Compound, Space group, System, Method, Remark, Result
NbSiC2, "P63mc, #186", -, SevenNet-l3i5 (machine-learned potential), -, formation energy 0.05 eV/atom
ReTiGe, "P31m, #157", "neutral Ge-site vacancy (6-fold site), 27-atom cell", GGA-PBE, -, mean outward shift of the defect site's first shell of neighbours -0.177 Å; largest shift of a host atom 0.231 Å
Al2ZnNiZr2, "C2/m, #12", -, PET-OMat-S (machine-learned potential), -, bulk modulus 113 GPa
WNbS3Te, "P3m1, #156", "substitutional Sb on the Nb site, 1 in 4", rev-vdW-DF2, doubtful, density of states within about 0.4 eV of the Fermi level 0.364 states/eV per atom
ordered Zr0.5Ti0.5Te2, -, "substitutional Nb on the Zr site in a sheet, 25% Nb", GGA-PBEsol, -, work function 4.81 eV
PbSn2La, "P4/mmm, #123", -, rev-vdW-DF2, -, formation energy -0.51 eV/atom
cubic BaF2, Fm-3m, "neutral Ba vacancy, 24-atom cell, Ba-rich", GGA-PBEsol, doubtful: it includes the strain energy of another functional's geometry, formation energy 13.37 eV
ordered NaTa0.5Nb0.5O3, "R3, #146", -, HSE06@PBE, -, theoretical band gap 4.51 eV
ordered Sn0.5Si1.5GeC, "P3m1, #156", -, r²SCAN, -, lattice constant a 3.607 Å; lattice constant c 12.04 Å
GaAlAs2, P1, "neutral Al vacancy (site 2 of 3), 24-atom cell, from the pure elements", SevenNet-l3i5 (machine-learned potential), -, formation energy 2.49 eV
BiZn2SbN4, "I-4m2, #119", -, revPBE, -, volume 13.1 Å³/atom
BeTeO4, "I-4, #82", "substitutional In on the Be site, 1 in 5", r²SCAN, -, lattice constant a 5.086 Å; lattice constant c 7.441 Å; mean distance from the doped site to its 4 nearest neighbours 2.056 Å; change in volume per atom 8.392 %
ordered MgSe0.25Te0.75(0 1 0), "Cm, #8", 6.8 Å film, GGA-PBE, -, electron affinity 3.22 eV
ordered InTe0.5Se0.5, "R3m, #160", "sheet, 1 layer", PBE+D3, -, cleavage energy 0.29 J/m2
Mo3SSe5, "Cm, #8", "sheet, 1 layer", optB88-vdW, -, theoretical smallest direct gap 1.600 eV
InBAsBi, "R3m, #160", -, PET-OMat-S (machine-learned potential), -, volume 25.5 Å³/atom